formula, symmetry, case, method, remark, result
tetragonal lead titanate, -, Rh replacing Ti (Rh_Ti), r2SCAN with HSE06 band edges, -, "ZPL energy for electron capture by the 0 charge state 2.13 eV; lattice reorganization energy λ (e⁻ capture, initial q = 0) 0.70 eV; average phonon energy for electron capture in charge state 0 66 meV; Huang–Rhys factor (lower bound) for electron capture in the 0 charge state 10.6; classical barrier height E_b for radiationless electron capture at defect charge 0 0.73 eV; 300 K emission peak width (FWHM) for capture of a CBM electron by the 0 charge state 0.55 eV"
the reaction Hf(MeCp)(NH2)* → Hf(NH2)* + (MeCp)* on Hf/N-terminated HfN(100), -, -, rev-vdW-DF2, -, "Hf–C distance in the transition state, breaking bond 2.62 Å; TS imaginary mode frequency with a frozen slab (absolute value) 70 cm-1; net Bader charge on the adsorbate in the activated complex -0.40 e; ZPE correction to E_a,fwd -0.08 eV"
"hydroxylated monoclinic HfO2(-111), with 2.3 terminal OH and 2.3 bridging OH per nm²", -, "reaction O-H* + BCl3 → O-BCl2* + HCl (first ligand exchange), 1.31 nm² cell", r2SCAN+rVV10, -, theoretical thin-slab band gap with surface states for the starting surface 4.84 eV; theoretical post-reaction bandgap of the thin slab with surface states included and any volatile product desorbed 4.81 eV
hexagonal boron nitride, -, "Be replacing B (Be_B), net spin moment: 1 μB for charge 0, 0 μB for charge -1", r²SCAN, such values missed their lab check, 0 K emission peak width (FWHM) for capture of a CBM electron by the 0 charge state 0.37 eV
single Cr adatom at a type-A step edge (square microfacet) of Ag(111), -, -, transition-state theory on PBEsol with r2SCAN+rVV10's prefactor, the same calculation in r2SCAN+rVV10 missed its lab check on barriers, step-edge diffusion hop rate per path along the lower side of the step at 25 °C 1.7e+07 s⁻¹; step-edge diffusion hop rate per path along the lower side of the step at 100 °C 2e+08 s⁻¹; step-edge diffusion hop rate per path along the lower side of the step at 250 °C 3.2e+09 s⁻¹; step-edge diffusion hop rate per path along the lower side of the step at 400 °C 1.5e+10 s⁻¹
AlN(0001) with 75% OH and 25% H2O on the top-layer Al sites, -, "surface O atom (bonded to 2 H and Al; donating 2 H bonds to O; level with the adsorbate-free surface's top heavy atom; one of 2 alike) beside reacted SiH2Cl2 (split into ClH2Si (on O) and Cl (with no bond to the surface)), adsorbed at an areal density of 1.00/nm²", HSE06 ΔSCF on r2SCAN+rVV10 geometries, "its lab check passed, but had no case like this; the slab has an unscreened polarization field; the surface is metastable, as it has a lower form; the slab's own field lowers the top's lines by roughly 0.55 eV against the substrate's; other products may be lower", "O 1s core ionization energy (relative to the vacuum level of the surface with no adsorbate, calibrated using one experimental peak) 538.11 eV"
α-alumina, -, "Hf–Y complex (Hf_Al–Y_Al), charge +1, atom: Y with 9 O at 2.05 to 2.96 Å, part of the defect", PBEsol ΔSCF on r2SCAN geometries, "such values missed their lab check, which had only other elements", Y 3d XPS chemical shift vs. Y on the Al site (q = 0) 0.51 eV
H interstitial in an amorphous In-Mg mixed oxide (In:Mg = 5:1 by moles of metal), -, "sample #4 (145 atoms), Fermi level at the CBM, relative to ½H2", DD-PBE0, a learned potential made the glass; not checked against measurements; includes a lasting rearrangement of the glass, "formation energy at the energetically preferred site for a hydroxyl beside a pair of trapped electrons, net charge -1 0.07 eV"
orthorhombic dimolybdenum carbide, Pbcn, Hf replacing Mo (Hf_Mo), r²SCAN, not checked against measurements, solution energy of Hf relative to bulk Hf and bulk Mo -1.14 eV
precursor complex of the gas-phase O-atom transfer CuI + N2O → CuOI + N2, -, total electron spin 0, ωB97X-D3(BJ), -, "entropy with respect to the infinitely separated reactants (298 K, 1 bar) -138.2 J/(mol K); additional inter-reactant Cu–N bond distance 1.91 Å; Cu–N Mayer BO (additional inter-reactant bond) 0.35; net Hirshfeld charge on the first reactant moiety -0.11 e"
Pd diffusion along the coincidence interface of Rh(111) with Ti-terminated TiN(111), -, "matched at 16:13 surface cells, rotated by 13.9°, TiN strained by -0.4% and -0.4%", r²SCAN, "this method missed its lab check; an idealized interface; metastable, as the host can rebuild around the defect", migration barrier of the Pd_Rh–V_Rh complex in the [-101] direction 1.79 eV; migration barrier of the Pd_Rh–V_Rh complex in the [1-21] direction 1.79 eV
gas-phase abstraction step Co(TMEDA)Cl2 + NH2 → Co(CH3N(CH2)CH2CH2N(CH3)CH3)Cl2 + NH3, -, tmeda: tetramethylethylenediamine, transition-state theory with Eckart tunneling on ωB97M-V//ωB97X-D3(BJ), not checked against measurements, "log10 k at 100 °C (high-pressure limit, k in cm³ molecule⁻¹ s⁻¹) -23.2; log10 k at 200 °C (high-pressure limit, k in cm³ molecule⁻¹ s⁻¹) -21.8; log10 k at 300 °C (high-pressure limit, k in cm³ molecule⁻¹ s⁻¹) -20.7; log10 k at 400 °C (high-pressure limit, k in cm³ molecule⁻¹ s⁻¹) -19.9"
Ni(acac)2/purge/HI/purge/H2/purge recipe for thermal ALD of Ni on Ni(111), -, "doses: 10 Pa for 2 s then 100 Pa for 10 s then 100 Pa for 10 s, with 5 s purges, acac: acetylacetonate", a mean-field microkinetic model on rev-vdW-DF2 (worse than guessing on published processes), "this model missed its lab check; may miss an oxide, with no Hubbard U; the model has no sink for the precursor's carbon, so any that stays limits growth; by-products leave only because the model's crowding weakens their binding; self-limited growth", net areal density of Ni atoms added per cycle at 300 °C 1.5 atoms/nm²
the reaction SiH4* → SiH3* + H* on Si-terminated Mo3Si(110) precovered with 6.7 I per nm², -, 1.35 nm² cell, harmonic transition-state theory on optB88-vdW//rev-vdW-DF2, "the same calculation in rev-vdW-DF2 missed its lab check on clean surfaces' barriers; an adsorbed state may be short-lived; the layer rearranges into a higher form than its reference, and a lower one may exist", log₁₀ of the forward rate constant k_f (s⁻¹) at 200 °C 0.0; log₁₀ of the forward rate constant k_f (s⁻¹) at 300 °C 1.8; log₁₀ of the forward rate constant k_f (s⁻¹) at 400 °C 3.1
H2O* → OH* + H* on Mo(110) precovered with 1.7 C6H6/nm², -, supercell area of 1.75 nm², r2SCAN+rVV10//rev-vdW-DF2, not checked against measurements, reaction energy with each species adsorbed separately -1.53 eV
α-cristobalite SiO2(101) slab with 4.9 single Si–OH groups per square nanometer of surface, -, "reaction In-O-H* + SiH3(NiPr2) → In-O-SiH3* + HNiPr2 (next cycle's ligand exchange; following O-H* + InMe3 → O-InMe2* + CH4 and then O-InMe2* + H2O → O-InMe(OH)* + CH4 and then O-InMe(OH)* + H2O → O-In(OH)2* + CH4; the grafted In is bonded to one O and one OH of the surface), cell area 1.63 nm²", r2SCAN+rVV10, the starting surface has a lower form, zero-point energy correction to the activation barrier from the adsorbed state -0.07 eV; ΔZPE (separated reactants → transition state) -0.05 eV; ΔZPE_ads (pre-reaction state) 0.02 eV
surface-hydroxylated m-ZrO2(-111) (4.5 OH_br/nm²), -, "N atom (bonded to H, C and Si; accepting an H bond from O) of intact adsorbed SiH2(NHtBu)2, adsorbed at an areal density of 0.75/nm²", HSE06 ΔSCF on r2SCAN+rVV10 geometries, "its lab check passed, but had no case like this; a bond of the surface opens", "N 1s core ionization energy (relative to the vacuum level of the surface with no adsorbate, calibrated using one experimental peak) 402.85 eV"
P-4m2 InAlP2 doped with 1.4×10²¹ cm⁻³ Cd (12.5% of the Al sites), -, "chemically ordered alloy, periodic neutral impurities, r2SCAN lattice of the undoped host, spin-orbit coupling neglected", TASK on r2SCAN geometries, the same calculation in HSE06 missed its lab check, rigid-band optical effective mass of the undoped host along the c axis at the same hole density 0.706 m_0; rigid-band in-plane (⊥ c) optical effective mass of the undoped host at the same hole density 0.662 m_0
Ga-Zn-O in the amorphous phase (Ga:Zn at. ratio 1:1), -, "Zn atom (with a share of the trapped electrons; neighbours O at 1.98, 1.98 and 2.28 Å; nearest metal Ga at 2.38 Å; 2.39 Å from the defect) at interstitial H (charge -1; as a hydroxyl; nearest metals Ga at 2.3 Å, Zn at 2.4 Å, Zn at 2.6 Å, Zn at 2.7 Å and Zn at 2.9 Å)", r²SCAN, a learned potential made the glass; metals trap two of the electrons, excess s-electron population in the atomic sphere over that of the same atom in the absence of the defect 0.08
TS of the ligand exchange WBr5(g) + SiH2Cl2(g) → WBr4Cl(g) + SiH2BrCl(g), -, on the doublet potential energy surface, ωB97X-D3(BJ), -, length of the forming Si–Br bond 2.54 Å; Mayer's bond order for the nascent silicon-bromine bond 0.62
"aqueous conversion of [WO2(C6H5O)(OH)2]⁻ (trigonal bipyramidal, singlet, ligand bound by 1 phenolic O) to [WO2(C6H5O)(OH)2(H2O)]⁻ (octahedral, singlet, ligand bound by 1 phenolic O)", -, "balanced by liquid water; ligand, in any protonation state: phenolate", PBE0-D3(BJ)/SMD//B3LYP-D4 with no outer waters, not checked against measurements, standard free energy change ΔG° at 25 °C 15.8 kJ mol⁻¹
B-niobium pentoxide, -, Cu replacing Nb (Cu_Nb), HSE06, a charge may not be stable; a further charge may be stable; this method missed its lab check, lowest stable charge state -4 e
diamond cubic silicon, Fd-3m, "Sb–F complex (Sb_Si–F_i), net spin moment: 0 μB for charge +2, 1 μB for charge +1", HISS, one charge is never the lowest (negative U); the pair isn't bound at some charges; this method missed its lab check, transition level ε(2+/1+) measured from the VBM 1.04 eV; transition level ε(2+/1+) measured down from the CBM 0.38 eV
In-Ga-O in the amorphous phase (In:Ga at. ratio 1:2), -, "O atom (bonded to 1 In and 2 Ga; 3.94 Å from the defect) at an O vacancy (charge +2; the missing O was bonded to 1 In and 2 Ga; nearest metals In at 2.4 Å, Ga at 2.5 Å, Ga at 2.6 Å, Ga at 2.8 Å and Ga at 3.2 Å)", HSE06 on r2SCAN geometries, such values missed their lab check; a learned potential made the glass; includes a lasting rearrangement of the glass, ¹⁷O quadrupole coupling constant (C_Q) 5.35 MHz